DFT results

1. interstitial B at the Σ5(210)[001] STGB in CsCl-type RuAl, areal solute density 0.84 atoms/nm²: GGA-PBEsol (remark: not checked against measurements) segregation energy relative to the equivalent site in bulk RuAl (negative if bound), most stable site -1.34 eV